We ran hybrid DFT (HSE06) on Ni$_{2}$Ge$_{3}$O$_{8}$ (110) (space group C2/m, #12) (9.8 Å film) and found that its ionization energy is 7.73 eV. When ZnGa$_{4}$Al$_{5}$ (110) (space group P2/m, #10) (4.1 Å film) is calculated with hybrid DFT (HSE06), the calculated E$_{gap}$ is 0.00 eV. When CaLa$_{2}$Zn (001) (space group Immm, #71) (6.1 Å film) is calculated with DFT (PBEsol) (remark: doubtful), the N(E) within ~0.2 eV of E$_{F}$ is 1.569 states/eV per atom. When the (100) surface of Fe8Ni (space group I4/mmm) (8.4 Å film) is calculated with DFT (r2SCAN), the total magnetic moment per atom is 2.69 μB per atom. We ran r2SCAN-L on wolframite nickel tungstate (remark: not the ground state) and found that its calculated widest band gap in the vicinity of the Fermi level is 1.246 eV and its calculated HOMO-LUMO energy gap ΔE$_{HL}$ is 1.246 eV. As measured, it has a band gap of 2.97 eV (wolframite). When Pd$_{8}$AgTe$_{2}$ (space group C2/m, #12) is calculated with hybrid DFT (HSE06), the N(E) within ~0.4 eV of E$_{F}$ is 0.364 states/eV per atom. When Mg2AuSn (space group P4/mmm) is calculated with hybrid DFT (HSE06), the average Fermi velocity is 10.64 10⁵ m/s. We ran SOGGA11 on a neutral O vacancy (site 1 of 4) in NaNpCO5 (space group Pmn21) (32-atom cell) and found that its net spin magnetisation per cell is 8 μ_B and its highest spin magnetic moment among all atomic sites is 2.110 μ_B. When Pd substituting for Ge in alpha-quartz GeO2 (space group P3121) (1 in 9) is calculated with TASK, the net spin magnetisation per cell is 1.998 μ_B and the highest spin magnetic moment among all atomic sites is 0.891 μ_B. When Ti$_{4}$Pd$_{4}$Zn (001) (space group I4/mmm, #139) (5.7 Å film) is calculated with DFT (PBEsol), the specific surface energy is 2.03 J m-2. When an Ir substitutional on Be in zinc-blende beryllium sulfide (space group F$\bar{4}$3m, #216) (1 in 27) is calculated with DFT (PBEsol), the net spin magnetisation per cell is 3 μ_B and the highest spin magnetic moment among all atomic sites is 1.197 μ_B. When a neutral Nb vacancy (next to 3 Nb and 5 Ru) in Nb2Ru (space group P-3m1) (54-atom cell) is calculated with OFR2, the N(E) within ~0.4 eV of E$_{F}$ is 0.632 states/eV per atom.